Computed values

1. U$_{2}$V in P6/mmm: r2SCAN bulk modulus 176 GPa